Calculated properties

crystal & space group & case & functional & remark & result \\
\hline
θ-Al$_{2}$O$_{3}$ & - & diffusion of interstitial Zn, doubly positive & HSE06 hybrid DFT & this method missed its lab check & migration barrier (along [0 1 0]) 1.00 eV \\
monoclinic ZrO$_{2}$ & - & diffusion of interstitial vanadium, net charge +5 & r2SCAN meta-GGA & - & migration barrier (along [1 0 1]) 2.22 eV; upper bound on the migration barrier (in all three dimensions) 2.67 eV \\
corundum-type Ta$_{2}$Mg$_{4}$O$_{9}$ & - & vacancy-mediated O self-diffusion, ion charge: -2, path: the easiest & r2SCAN on a learned potential's paths & - & migration barrier 1.28 eV \\
bixbyite In$_{2}$O$_{3}$ & - & vacancy-mediated O self-diffusion, doubly positive & r2SCAN meta-GGA & not checked against measurements & migration barrier (one hop, over the shortest distance, 2.81 Å) 0.88 eV \\
SiC & P63mc & Se migration by the vacancy mechanism, 4H, on Si's site, paired with a vacancy of Si, charge -2 & r2SCAN meta-GGA & - & migration barrier (within the (0 0 1) plane) 5.24 eV; top of the highest hop in which the guest moves 4.62 eV; upper bound on the migration barrier (in all three dimensions) 5.92 eV \\
zinc-blende ZnS & - & diffusion of interstitial Mg, doubly positive & CCSD(T) embedded in RPA+ & this method missed its lab check & migration barrier (in all three dimensions) 0.94 eV \\
α-quartz SiO$_{2}$ & - & diffusion of interstitial Fe, doubly positive, unpaired electrons: 4 & RPA+ on HSE06's orbitals & this method missed its lab check & migration barrier (along [0 0 1]) 0.09 eV \\
wurtzite GaN & - & diffusion of interstitial Si, doubly positive & r2SCAN meta-GGA & In r2SCAN a form with the displaced host atom further from the guest, or the host further rearranged, lies up to 0.3 eV below the lowest compact form; this method missed its lab check & migration barrier (within the (0 0 1) plane) 1.25 eV \\
CaF2 & Fm-3m & Ta migration by the interstitial mechanism, fluorite-type, charge +2, unpaired electrons: 1 & r2SCAN meta-GGA & - & migration barrier (in all three dimensions) 2.92 eV \\
Ga2O3 & C2/m & Mg migration by the interstitial mechanism, β-phase, charge +2 & HSE06 hybrid DFT & - & migration barrier (along [0 1 0]) 0.65 eV \\
bulk 2H-WS$_{2}$ & - & vacancy-mediated Cl diffusion on the S sublattice, singly positive & r2SCAN meta-GGA & At the highest saddle the closed shell isn't the lowest electronic state; this method missed its lab check & migration barrier (at least along [1 0 0]) 3.24 eV \\
bcc Mo & - & diffusion of interstitial He & r2SCAN meta-GGA & - & migration barrier (in all three dimensions) 0.06 eV \\